Computed values

Formula & Space group & Case & Functional & Computed widest gap near the Fermi level [eV] & Computed gap between filled and empty levels [eV] \\
\hline
Cu$_2$CdSiS$_2$Se$_2$ & C2, monoclinic & point defect Zn$_\text{Cd}$, 1/4 substitution & DD-r2SCANH & 2.012 & 2.012 \\